First-principles data

With r2SCAN, we obtain for La3Zr3In2C2 (space group P-4m2) an atomic volume of 23.4 Å³/atom.